First-principles data

Ca3Ni8Cu (space group R-3m)
functional: r2SCAN
average atomic basin volume of calcium from Bader analysis: 12.5 Å³
average atomic basin volume of nickel from Bader analysis: 14.8 Å³
average atomic basin volume of copper from Bader analysis: 16.3 Å³

beta-Na3AlH6 (space group Fm-3m)
functional: r2SCAN
average Na Bader charge: 0.86 e
average Al Bader charge: 2.37 e
average H Bader charge: -0.83 e

PtZn4 (space group I4/m)
functional: r2SCAN
Fermi-level DOS projected onto Pt 5d orbitals (per eV per Pt atom): 0.14
Fermi-level DOS projected onto Zn 3d orbitals (per eV per Zn atom): 0.006

rock-salt RbBr (space group Fm-3m)
functional: r2SCAN
r2SCAN Eg w/o SOC: 4.98 eV
observed: band gap 7.4 eV (rocksalt)

ordered InGa0.5Al0.5S3 (space group C2/c)
functional: r2SCAN
electron band mass: 0.47 m_e

Rh2CuGe (space group Fm-3m)
functional: r2SCAN
NN Rh–Cu separation: 2.57 Å
NN Rh–Ge separation: 2.57 Å

C8H5BrO3 (space group P21/c)
functional: r2SCAN+rVV10
electron band mass: 9.30 m_e

KCo2O4 (space group Pmmn)
functional: r2SCAN+U
largest spin magnetic moment in an atom-centered sphere: 1.05 Bohr magnetons
ΔE (lowest non-altermagnetic order minus lowest altermagnetic order): -10 meV per magnetic atom

GaSn2Sb (space group I-42d)
functional: HSE06
calculated energy gap: 0.00 eV

K2EuWO4(PO4) (space group Ibca)
functional: r2SCAN
magnitude of the Eu spin magnetic moment with spin-orbit coupling: 5.93 Bohr magnetons
total spin moment M_spin with spin–orbit coupling (SOC): 5.98 μB per formula unit

Hf6GaSb2 (space group P-62m)
functional: r2SCAN
stiffness matrix element C11: 227 GPa
stiffness matrix element C12: 91.4 GPa
stiffness matrix element C13: 89.3 GPa
stiffness matrix element C33: 171 GPa
stiffness matrix element C44: 75.9 GPa

Sr2ZnHfS5 (space group Cmc21)
functional: r2SCAN
bulk-to-shear modulus ratio: 1.72
speed of longitudinal sound waves: 4.44 km s⁻¹
transverse sound velocity: 2.54 km s⁻¹
average speed of sound: 2.82 km s⁻¹
T_Debye: 296 K
minimum lattice contribution to the thermal conductivity: 0.66 W/m-K